Calculated properties

MoSbBi (I4/mmm) (+1.5% biaxial strain in the (001) plane) was studied in N12 (remark: doubtful), where its electronic density of states near the Fermi level (within about 0.2 eV) equals 0.583 states/eV per atom.
GaZn5 (P-6m2) was studied in HSE12s, where its electronic density of states near the Fermi level (within about 0.2 eV) equals 0.196 states/eV per atom.